DFT results

Q: What does DFT-r2SCAN give for Pd3ScSn2 in Cmmm?
A: The per-atom electron population of the occupied Sn(5p) states is 2.7 and the centre of gravity of the occupied Sn 5p states with respect to the Fermi energy is -3.72 eV.

Q: What does r2SCAN+rVV10 give for K2Sn5Cl12 in C2/m?
A: The per-atom electron population of the occupied K(3p) states is 6.0, the occupied K 3p band center relative to the valence band maximum is -12.75 eV, the per-atom electron population of the occupied Sn(5s) states is 1.9, the occupied Sn 5s band center relative to the valence band maximum is -5.28 eV, the per-atom electron population of the occupied Sn(5p) states is 1.4 and the per-atom electron population of the occupied Cl(3p) states is 5.5.

Task: estimate the DFT-r2SCAN result for ZrNb4S8 in P63/mmc.
Answer: per-atom electron population of the occupied Zr(4d) states 2.6, per-atom electron population of the occupied Nb(4d) states 4.2, per-atom electron population of the occupied S(3p) states 4.4 and centre of gravity of the occupied S 3p states with respect to the Fermi energy -4.52 eV

Task: estimate the DFT-r2SCAN result for HfO6Ti2 in C2/m.
Answer: per-atom electron population of the occupied Hf(5d) states 1.5, occupied Hf 5d band center relative to the valence band maximum -3.09 eV, per-atom electron population of the occupied Ti(3d) states 1.9, occupied Ti 3d band center relative to the valence band maximum -3.09 eV, per-atom electron population of the occupied O(2p) states 4.9 and occupied O 2p band center relative to the valence band maximum -2.17 eV

Task: estimate the r2SCAN+rVV10 result for Cl2Hg2Sn in R-3m.
Answer: per-atom electron population of the occupied Hg(5d) states 10, occupied Hg 5d band center relative to the valence band maximum -5.21 eV, per-atom electron population of the occupied Sn(5s) states 2.0, occupied Sn 5s band center relative to the valence band maximum -5.71 eV, per-atom electron population of the occupied Sn(5p) states 1.3 and per-atom electron population of the occupied Cl(3p) states 5.4

Q: What does DFT-r2SCAN give for Ag2AlGa in C2/c?
A: The per-atom electron population of the occupied Ag(4d) states is 9.8, the centre of gravity of the occupied Ag 4d states with respect to the Fermi energy is -5.62 eV, the per-atom electron population of the occupied Ga(4s) states is 1.3, the centre of gravity of the occupied Ga 4s states with respect to the Fermi energy is -6.21 eV, the per-atom electron population of the occupied Ga(4p) states is 2.3 and the centre of gravity of the occupied Ga 4p states with respect to the Fermi energy is -4.07 eV.

Q: What does DFT-r2SCAN give for C4NbTi5 in C2/m?
A: The per-atom electron population of the occupied Ti(3d) states is 2.8, the centre of gravity of the occupied Ti 3d states with respect to the Fermi energy is -2.40 eV, the per-atom electron population of the occupied Nb(4d) states is 4.0, the per-atom electron population of the occupied C(2p) states is 3.4 and the centre of gravity of the occupied C 2p states with respect to the Fermi energy is -3.71 eV.

Q: What does DFT-r2SCAN give for Y2RuIr3Si4 in P-4m2?
A: The per-atom electron population of the occupied Y(4d) states is 2.0, the centre of gravity of the occupied Y 4d states with respect to the Fermi energy is -2.96 eV, the per-atom electron population of the occupied Ru(4d) states is 7.6, the centre of gravity of the occupied Ru 4d states with respect to the Fermi energy is -2.53 eV, the per-atom electron population of the occupied Ir(5d) states is 8.1 and the centre of gravity of the occupied Ir 5d states with respect to the Fermi energy is -3.46 eV.

Task: estimate the r2SCAN+rVV10 result for AgAsNaRb in P21/m.
Answer: per-atom electron population of the occupied As(4p) states 4.5 and occupied As 4p band center relative to the valence band maximum -1.22 eV

Task: estimate the DFT-r2SCAN result for Na2O8PTmW in Ibca.
Answer: per-atom electron population of the occupied Tm(5d) states 1.2, occupied Tm 5d band center relative to the valence band maximum -3.00 eV, per-atom electron population of the occupied W(5d) states 3.2, occupied W 5d band center relative to the valence band maximum -3.20 eV, per-atom electron population of the occupied P(3p) states 1.0 and occupied P 3p band center relative to the valence band maximum -4.67 eV

Q: What does DFT-r2SCAN give for B5GaNi12 in Immm?
A: The per-atom electron population of the occupied Ni(3d) states is 8.8, the centre of gravity of the occupied Ni 3d states with respect to the Fermi energy is -2.34 eV, the per-atom electron population of the occupied Ga(4s) states is 1.3, the centre of gravity of the occupied Ga 4s states with respect to the Fermi energy is -8.23 eV, the per-atom electron population of the occupied Ga(4p) states is 2.6 and the centre of gravity of the occupied Ga 4p states with respect to the Fermi energy is -4.50 eV.

Task: estimate the DFT-r2SCAN result for MgRu5Si2Y2 in P4/mbm.
Answer: per-atom electron population of the occupied Y(4d) states 2.1, centre of gravity of the occupied Y 4d states with respect to the Fermi energy -2.27 eV, per-atom electron population of the occupied Ru(4d) states 7.6, centre of gravity of the occupied Ru 4d states with respect to the Fermi energy -1.91 eV, per-atom electron population of the occupied Si(3p) states 2.6 and centre of gravity of the occupied Si 3p states with respect to the Fermi energy -3.87 eV

Task: estimate the DFT-r2SCAN result for SrGa in Pnma.
Answer: per-atom electron population of the occupied Ga(4s) states 1.4, centre of gravity of the occupied Ga 4s states with respect to the Fermi energy -5.88 eV, per-atom electron population of the occupied Ga(4p) states 2.9 and centre of gravity of the occupied Ga 4p states with respect to the Fermi energy -1.49 eV

Q: What does DFT-r2SCAN give for Fe3GeTa2 in P63/mmc?
A: The per-atom electron population of the occupied Ge(4p) states is 3.2 and the centre of gravity of the occupied Ge 4p states with respect to the Fermi energy is -4.46 eV.

Q: What does DFT-r2SCAN give for La8RuAu2C in P-1?
A: The per-atom electron population of the occupied Au(5d) states is 9.6, the centre of gravity of the occupied Au 5d states with respect to the Fermi energy is -4.75 eV, the per-atom electron population of the occupied C(2p) states is 3.1 and the centre of gravity of the occupied C 2p states with respect to the Fermi energy is -1.79 eV.

Task: estimate the DFT-r2SCAN result for LaPdZn3 in P63/mmc.
Answer: per-atom electron population of the occupied Zn(3d) states 10 and centre of gravity of the occupied Zn 3d states with respect to the Fermi energy -7.38 eV

Q: What does r2SCAN+U give for O6Ta2Ti in C2/m?
A: The per-atom electron population of the occupied Ti(3d) states is 2.2, the centre of gravity of the occupied Ti 3d states with respect to the Fermi energy is -3.43 eV, the per-atom electron population of the occupied Ta(5d) states is 2.4, the centre of gravity of the occupied Ta 5d states with respect to the Fermi energy is -7.35 eV, the per-atom electron population of the occupied O(2p) states is 4.9 and the centre of gravity of the occupied O 2p states with respect to the Fermi energy is -6.48 eV.

Task: estimate the DFT-r2SCAN result for GaMg3Rh in Pmmn.
Answer: per-atom electron population of the occupied Rh(4d) states 8.9, centre of gravity of the occupied Rh 4d states with respect to the Fermi energy -2.33 eV, per-atom electron population of the occupied Ga(4s) states 1.5, centre of gravity of the occupied Ga 4s states with respect to the Fermi energy -6.76 eV, per-atom electron population of the occupied Ga(4p) states 3.4 and centre of gravity of the occupied Ga 4p states with respect to the Fermi energy -2.52 eV

Q: What does r2SCAN+rVV10 give for Na3BiO(OH)4·2H2O in P-1?
A: The per-atom electron population of the occupied H(1s) states is 0.3 and the occupied H 1s band center relative to the valence band maximum is -6.30 eV.

Q: What does DFT-r2SCAN give for GaGeNi2 in P21?
A: The per-atom electron population of the occupied Ge(4s) states is 1.4, the centre of gravity of the occupied Ge 4s states with respect to the Fermi energy is -9.63 eV, the per-atom electron population of the occupied Ge(4p) states is 2.9 and the centre of gravity of the occupied Ge 4p states with respect to the Fermi energy is -5.03 eV.

Task: estimate the r2SCAN+rVV10 result for K2ReS4 in P21/m.
Answer: per-atom electron population of the occupied K(3p) states 6.0, centre of gravity of the occupied K 3p states with respect to the Fermi energy -14.33 eV, per-atom electron population of the occupied Re(5d) states 5.1, centre of gravity of the occupied Re 5d states with respect to the Fermi energy -4.85 eV, per-atom electron population of the occupied S(3p) states 4.6 and centre of gravity of the occupied S 3p states with respect to the Fermi energy -3.56 eV

Q: What does r2SCAN+rVV10 give for AsCsTe2 in P21/c?
A: The per-atom electron population of the occupied Te(5s) states is 1.8, the occupied Te 5s band center relative to the valence band maximum is -10.36 eV, the per-atom electron population of the occupied Te(5p) states is 4.4 and the occupied Te 5p band center relative to the valence band maximum is -1.80 eV.

Task: estimate the DFT-r2SCAN result for Sc2Zn3 in Cmcm.
Answer: per-atom electron population of the occupied Sc(3d) states 2.1, centre of gravity of the occupied Sc 3d states with respect to the Fermi energy -1.46 eV, per-atom electron population of the occupied Zn(3d) states 9.9 and centre of gravity of the occupied Zn 3d states with respect to the Fermi energy -7.28 eV

Q: What does r2SCAN+rVV10 give for C6H8N10O11 in P-1?
A: The per-atom electron population of the occupied N(2p) states is 2.9 and the occupied N 2p band center relative to the valence band maximum is -5.95 eV.